r²SCAN+rVV10 gives the SnO₂ (110) (rutile type)–Ag (111) interface (remark: this method failed a lab check: a work of adhesion's change between two substrates) a work of interfacial separation per unit area of 1.28 J/m², a W_ad (capped at 2γ_metal) of 1.28 J/m² and a contact angle θ of 88.2 °. r²SCAN+rVV10 gives cubic Cr (110)/rhombohedral NaHF₂ (011̄2) a minimum atom–atom distance between film and substrate of 2.22 Å and a potential step due to the interface dipole of 2.23 eV.